At the r2SCAN+rVV10 with HSE06 band edges level, O substituting for Cl (OCl) in antifluorite potassium hexachloroplatinate (equilibrated with the crystal's decomposition phases) shows an energy of defect formation with the Fermi level at the gap centre of 1.73 eV.
At the r2SCAN+rVV10 with HSE06 band edges level, Nb<sub>W</sub> in hexagonal W<sub>3</sub>Te<sub>2</sub>Se<sub>4</sub> [P-6m2] (Wyckoff site 2h, x = 1/3, y = 2/3, z = 0.33, optimal growth conditions for forming this defect) shows an energy of defect formation with the Fermi level at the gap centre of -0.46 eV.
At the r2SCAN+rVV10 with HSE06 band edges level, Cl on S's site in GeAsS [Pnna] (in the growth that favours it most) (remark: further charges may be stable) shows an energy of defect formation with the Fermi level at the gap centre of 1.00 eV.
At the r2SCAN with HSE06 band edges level, N on Se's site in Cu2HgSiSe2S2 [Fmm2] (in the growth that favours it most) (remark: further charges may be stable) shows an energy of defect formation with the Fermi level at the gap centre of 2.96 eV.